First-principles data

gallium tin oxide (Ga4SnO7) (Pmn21), T/K = 600 / r2SCAN / phonon frequency below which 50% of the heat is carried: 39 cm⁻¹ / phonon frequency below which 90% of the heat is carried: 201 cm⁻¹
D023 hafnium trialuminide (I4/mmm) / r2SCAN / energy of the highest-frequency phonon mode: 46 meV
GaCuTeSe (Cc) / r2SCAN+rVV10 and r2SCAN / second-order elastic constant C11: 111 GPa / second-order elastic constant C12: 30.4 GPa / second-order elastic constant C13: 52.5 GPa / second-order elastic constant C22: 111 GPa / second-order elastic constant C23: 52.5 GPa / second-order elastic constant C33: 89.8 GPa
calcium gallium phosphide (Ca3Ga2P4) (C2/c), holes / HSE06 + SOC / Seebeck coefficient (1e+18 cm⁻³ doping, 900 K): 528 μV K⁻¹ / Seebeck coefficient (1e+19 cm⁻³ doping, 900 K): 333 μV K⁻¹ / Seebeck coefficient (1e+20 cm⁻³ doping, 900 K): 160 μV K⁻¹